First-principles data

## the gas-phase abstraction AlH(CH3)2 + O → AlH(CH2)(CH3) + OH
CCSD(T)//ωB97X-D3(BJ) results
remark: the same calculation in ωB97M-V missed its lab check on activation energies; the saddle lies below the separated products
ΔH‡(298 K) relative to separated reactants on the triplet surface: -100.3 kJ/mol

## gas-phase protolysis Pt(CH3O)(CH3)2Cp + CH3OH → Pt(CH3O)2(CH3)Cp + CH4
r2SCAN-D4//ωB97X-D3(BJ) results
remark: the same calculation in ωB97M-V missed its lab check on activation energies; part of the path wasn't followed, so the barrier may be higher
H(TS) − H(separated reactants) at 298 K on the singlet (S = 0) surface: 126.2 kJ/mol

## Ta(CH3)2Cl3 + HCl → Ta(CH3)Cl4 + CH4 (gas-phase protonolysis)
r2SCAN-D4//ωB97X-D3(BJ) results
remark: the same calculation in ωB97M-V missed its lab check on activation energies
H(TS) − H(separated reactants) at 298 K on the singlet (S = 0) surface: 15.5 kJ/mol

## the gas-phase abstraction Ta((CH3)3CN)(N(CH3)2)3 + CH3 → Ta((CH3)3CN)(CH3NCH2)(N(CH3)2)2 + CH4
PW6B95-D3(BJ)//ωB97X-D3(BJ) results
remark: the same calculation in ωB97M-V missed its lab check on activation energies
H(TS) − H(separated reactants) at 298 K on the doublet (S = 1/2) surface: 22.0 kJ/mol

## vapour-phase ligand metathesis SiH2I2 + Si(CH3)3(N(CH3)2) → SiH2IN(CH3)2 + SiI(CH3)3
ωB97M-V//ωB97X-D3(BJ) results
remark: not checked against measurements
H(TS) − H(separated reactants) at 298 K on the singlet (S = 0) surface: 86.5 kJ/mol

## gas-phase protolysis TaH2Cp2(OH) + H2O → TaHCp2(OH)2 + H2
ωB97M-V//ωB97X-D3(BJ) results
remark: this method missed its lab check on activation energies; part of the path wasn't followed, so the barrier may be higher
H(TS) − H(separated reactants) at 298 K on the singlet (S = 0) surface: 92.5 kJ/mol

## gas-phase CH3OH activation by Ir(acac)(cod) leading to the oxidative addition product IrH(CH3O)(acac)(cod), acac: acetylacetonate, cod: 1,5-cyclooctadiene
ωB97M-V//ωB97X-D3(BJ) results
remark: this method missed its lab check on activation energies
H(TS) − H(separated reactants) at 298 K on the singlet (S = 0) surface: 130.4 kJ/mol

## SiH2Cl2 + CH3C(O)OH → SiH2ClOC(CH3)(O) + HCl (gas-phase protonolysis)
CCSD(T)//ωB97X-D3(BJ) results
remark: the same calculation in ωB97M-V missed its lab check on activation energies
H(TS) − H(separated reactants) at 298 K on the singlet (S = 0) surface: 54.5 kJ/mol

## gas-phase protolysis TiCpCl2F + HF → TiCpClF2 + HCl
ωB97M-V//ωB97X-D3(BJ) results
remark: this method missed its lab check on activation energies
H(TS) − H(separated reactants) at 298 K on the singlet (S = 0) surface: 23.8 kJ/mol

## gas-phase abstraction by CH3 from the cobalt complex Co(tmeda)Cl2, yielding Co(CH3N(CH2)CH2CH2N(CH3)CH3)Cl2 and CH4, tmeda: tetramethylethylenediamine
ωB97M-V//ωB97X-D3(BJ) results
remark: this method missed its lab check on activation energies; spin-contaminated
ΔH‡(298 K) relative to separated reactants on the triplet surface: 45.9 kJ/mol

## the gas-phase oxidative addition Pt(acac)2 + CH3OH → PtH(CH3O)(acac)2, acac: acetylacetonate
PW6B95-D3(BJ)//ωB97X-D3(BJ) results
remark: the same calculation in ωB97M-V missed its lab check on activation energies
H(TS) − H(separated reactants) at 298 K on the singlet (S = 0) surface: 198.9 kJ/mol

## gas-phase ligand-exchange reaction Si(CH2CH3)3(CH3) + Zn(C2H5)2 → Si(CH2CH3)4 + Zn(C2H5)(CH3)
ωB97M-V//ωB97X-D3(BJ) results
remark: not checked against measurements
H(TS) − H(separated reactants) at 298 K on the singlet (S = 0) surface: 201.3 kJ/mol

## Si(NH2)3(OCH3) + NH3 → Si(NH2)4 + CH3OH (gas-phase protonolysis)
PW6B95-D3(BJ)//ωB97X-D3(BJ) results
remark: the same calculation in ωB97M-V missed its lab check on activation energies
H(TS) − H(separated reactants) at 298 K on the singlet (S = 0) surface: 111.0 kJ/mol

## the gas-phase protolysis ZrF4 + HBr → ZrBrF3 + HF
CCSD(T)//ωB97X-D3(BJ) results
remark: the same calculation in ωB97M-V missed its lab check on activation energies; the saddle lies below the separated products; its basis overbinds saddles with such heavy atoms, so the barrier is probably too low
H(TS) − H(separated reactants) at 298 K on the singlet (S = 0) surface: 14.0 kJ/mol

## gas-phase reaction Hf(CH3)2Cp2 + Si(NH2)4 → Hf(CH3)2(NH2)Cp + Si(NH2)3(cyclo[CHCHCHCHCH]), second reactant: a molecular model of an amino group; surface modeled: silicon nitride
PBE0-D3(BJ)//ωB97X-D3(BJ) results
remark: not checked against measurements; the saddle lies below the separated products; another of the model's groups binds in the highest saddle, which may lie too low; a lower saddle may exist
H(TS) − H(separated reactants) at 298 K on the singlet (S = 0) surface: 127.6 kJ/mol

## GeCl3I + HI → GeCl2I2 + HCl (gas-phase protonolysis)
PBE0-D3(BJ)//ωB97X-D3(BJ) results
remark: the same calculation in ωB97M-V missed its lab check on activation energies
H(TS) − H(separated reactants) at 298 K on the singlet (S = 0) surface: 114.3 kJ/mol

## gas-phase oxidative addition Mo(EtCp)2 + CH4 → MoH(EtCp)2(CH3)
ωB97M-V//ωB97X-D3(BJ) results
remark: this method missed its lab check on activation energies
H(TS) − H(separated reactants) at 298 K on the singlet (S = 0) surface: 63.3 kJ/mol

## gas-phase protonolysis Sn(N(CH3)2)4 + N2H4 → Sn(N(CH3)2)3(NH2NH) + HN(CH3)2
PW6B95-D3(BJ)//ωB97X-D3(BJ) results
remark: the same calculation in ωB97M-V missed its lab check on activation energies
H(TS) − H(separated reactants) at 298 K on the singlet (S = 0) surface: 32.9 kJ/mol